NaYSn2Cl8 in P2/m
functional: r2SCAN+rVV10
cell volume per atom: 28.6 Å³ per atom

rhombohedral As<sub>2</sub>SeS<sub>2</sub> in R-3m
functional: r2SCAN+rVV10
ΔH<sub>f</sub>: -0.05 eV/atom

hexagonal Ba<sub>2</sub>Zn<sub>6</sub>Sn<sub>3</sub> in P-62m, tin-119 Mössbauer spectra
functional: r²SCAN
δ<sub>IS</sub> (Sn, rel. to CaSnO<sub>3</sub> or SnO<sub>2</sub>): 1.84 mm/s
electric quadrupole splitting at the tin nucleus: 0.48 mm/s
tin electric field gradient (V<sub>zz</sub>): -5.52 ×10²¹ V/m²
EFG asymmetry parameter η at the Sn site: 0.51

Tutton salt Cs<sub>2</sub>Mn(SO<sub>4</sub>)<sub>2</sub>·6H<sub>2</sub>O
functional: r2SCAN+U shifted to the HSE06 gap
n<sub>∞</sub>: 1.52
ε<sub>inf</sub>: 2.30
RI at 589 nm: 1.53
optical anisotropy Δn in the long-wavelength limit: 0.011
Δn(589 nm): 0.011
Abbe number: 77
experiment: refractive index 1.5025 (Tutton salt, single crystal, at 589.3 nm, greatest principal value, 298 K, prism method), size of the birefringence 0.0079 (monoclinic Tutton's salt, single crystal, at 589 nm)

trigonal RbVSbI<sub>6</sub> in P312
functional: r2SCAN+U+rVV10
ab-plane effective electron mass: 1.5 m0
c-axis electron effective mass: 1.0 m0

cubic Ba<sub>2</sub>YHfO<sub>6</sub> in Fm-3m
functional: r²SCAN
Bader partial charge averaged over Ba sites: 1.59 e
Bader partial charge averaged over Y sites: 2.20 e
Bader partial charge averaged over Hf sites: 2.67 e
Bader partial charge averaged over O sites: -1.34 e

tetragonal SrYPt<sub>4</sub>Si<sub>4</sub> in P4mm
functional: r²SCAN
density of states at the Fermi energy: 0.41 per eV per atom

Rb2PoCl4 in I4/mmm
functional: r2SCAN+rVV10
VB1–VB2 splitting: 1.99 eV

TaNiRhPd in Pmmm
functional: r²SCAN
Bader partial charge averaged over Ta sites: 1.52 e
Bader partial charge averaged over Ni sites: -0.19 e
Bader partial charge averaged over Rh sites: -0.70 e
Bader partial charge averaged over Pd sites: -0.63 e

orthorhombic Tl<sub>5</sub>CrBr<sub>8</sub> in Cmmm
functional: r2SCAN+U+rVV10
ΔH<sub>f</sub>: -0.90 eV/atom

Cs6AlSb3 in P21/m
functional: r2SCAN+rVV10
ΔH<sub>f</sub>: -0.64 eV/atom

rhombohedral Y<sub>3</sub>Pd<sub>8</sub>Au in R3m
functional: r²SCAN
real dielectric function ε<sub>1</sub>(633 nm): 2.5
imaginary part of the dielectric function at 633 nm: 20